{"formula": "(011) orthorhombic Au2V surface", "sg": "Immm, #71", "case": "V-terminated, with Au beneath", "xc": "r2SCAN", "work function [eV]": 3.92}
{"formula": "tetragonal Zn2HgMgS4", "sg": "I-42m, #121", "case": "point defect N(S)", "xc": "DD-RSH-CAM", "transition level above valence band (+3/+1) [eV]": 0.79, "transition level below conduction band (+3/+1) [eV]": 2.51, "transition level above valence band (+1/-1) [eV]": 1.12, "transition level below conduction band (+1/-1) [eV]": 2.18}
{"formula": "monoclinic Zn3SeS2", "sg": "Cc, #9", "case": "point defect F(S), Wyckoff site 4a, x = 0.39, y = 0.25, z = 0.63", "xc": "HSE06", "transition level above valence band (+1/-1) [eV]": 2.39, "transition level below conduction band (+1/-1) [eV]": 0.60}
{"formula": "cubic ZnCu6O8", "sg": "Fm-3m, #225", "case": "neutral point defect V(O), O-rich limit", "xc": "r2SCAN", "formation energy [eV]": 2.01}
{"formula": "CaSn2O5", "sg": "P-1", "case": "(001) surface, ending in O over Sn and, on the other side, ending in O over O and Ca", "xc": "r2SCAN", "mean surface energy [J/m²]": 1.43, "filled surface states above valence top [eV]": 0.71, "mean tensile surface stress averaged over directions [N/m]": -0.3}
{"formula": "α-quartz-type GaAsO4", "sg": "P3121, #152", "case": "point defect H(i), at the defect's most favorable μ limit", "xc": "r2SCAN with HSE06 band edges", "remark": "further charges may be stable", "formation energy with Fermi level at valence band top (charge +1) [eV]": -2.26, "formation energy with Fermi level at valence band top (charge -1) [eV]": 7.09}
{"formula": "orthorhombic RuSc3C4", "sg": "Immm, #71", "case": "neutral point defect V(Sc), 2a site (0, 0, 0), Sc-rich conditions", "xc": "r2SCAN", "unrelaxed formation energy [eV]": 4.54, "change of net moment [μB]": 0.0}
{"formula": "(010) orthorhombic Ga3Pd5 surface", "sg": "Pbam, #55", "case": "PdGa-terminated, with Pd beneath", "xc": "r2SCAN", "work function [eV]": 4.63}
{"formula": "wurtzite BeO", "case": "diffusion of interstitial F, charge state -1", "xc": "HSE06", "migration barrier (within the (0 0 1) plane) [eV]": 0.47}
{"formula": "tetragonal CoBaGe", "sg": "P4/nmm, #129", "xc": "r2SCAN+rVV10", "net magnetic moment [μB/atom]": 0.00}
{"formula": "AgMgSn2Te4", "sg": "P2/m", "case": "(001) surface, ending in half a plane of AgSn over Te", "xc": "r2SCAN+rVV10", "surface energy [J/m2]": 0.50}
{"formula": "rhombohedral Sb2Se3", "case": "vacancy-mediated Sb self-diffusion, ion charge: 3, path: the easiest", "xc": "r2SCAN+rVV10 on a learned potential's paths", "migration barrier [eV]": 1.04}